Q: What does r²SCAN on HSE06 geometries give for the B_Al–B_Al center in aluminium nitride (charge +1, spin 1/2, about C1 symmetry, nucleus: N with 1 B at 1.60 Å and 2 Al at 1.94 to 1.96 Å, with the most spin) (remark: in a test radical the isotropic part was over 25% off the all-electron value)?
A: The isotropic ¹⁴N hyperfine coupling a is 51.7 MHz and the axial ¹⁴N hyperfine coupling b (A∥ = a + 2b) is 37.4 MHz.

Q: What does r²SCAN on HSE06 geometries give for the B_Ga–Ga_i center in gallium(III) nitride (charge 0, spin 1/2, about Cs symmetry, nucleus: N with 1 B at 1.32 Å and 2 Ga at 1.88 Å, with the most spin) (remark: in a test radical the isotropic part was over 25% off the all-electron value)?
A: The isotropic ¹⁴N hyperfine coupling a is 23.1 MHz and the axial ¹⁴N hyperfine coupling b (A∥ = a + 2b) is 17.0 MHz.